Simulation summary

r²SCAN gives NbAlRb$_2$O$_5$ [P$\bar{6}$m2, #187] a volume of 15.9 Å³/atom.

Experimentally, FeCl3 (R-3) has an ordered moment of 4.3 μB (for Fe, 4.2 K). r2SCAN+U gives molysite (ferric chloride) a largest atomic moment of 4.06 μB, a magnetisation of 0.00 T and a lead of parallel spins over the best other order of -2 meV per magnetic atom.